DFT results

Formula  Case  Functional  Remark  Result
clean AlN(10-10) with adsorbed SiCl4  not dissociated, surface concentration 1.08E14 cm-2  r2SCAN+rVV10  not checked against measurements; at best metastable, as a reacted form is lower in r2SCAN+rVV10  adsorption energy (negative if bound) -0.75 eV
zinc-blende SiGe  Se-for-Si substitution, ordered alloy, lowest-energy configuration for each charge state  HSE  not checked against measurements  transition level above the valence band top at a hydrostatic volume change of -1.5% (+1/0) 0.758 eV; transition level above the valence band top at a hydrostatic volume change of +1.5% (+1/0) 0.761 eV; transition level above the valence band top at -2% biaxial strain in the (001) plane (+1/0) 0.638 eV; transition level above the valence band top at +2% biaxial strain in the (001) plane (+1/0) 0.571 eV; transition level above the valence band top at -1% strain under uniaxial stress along [110] (+1/0) 0.685 eV; transition level above the valence band top at +1% strain under uniaxial stress along [110] (+1/0) 0.715 eV